DFT results

| Formula | Case | Theory | Remark | Minimum approach distance at an energy of 100 eV [Å] | Minimum approach distance at an energy of 300 eV [Å] | Minimum approach distance at an energy of 1000 eV [Å] | Minimum approach distance at an energy of 3000 eV [Å] |
|---|---|---|---|---|---|---|---|
| free pair of neutral niobium and molybdenum atoms | lowest state found, impact parameter b = 0, vs. Ecm | scalar-relativistic MP2 | not checked against measurements | 1.107 | 0.902 | 0.666 | 0.4728 |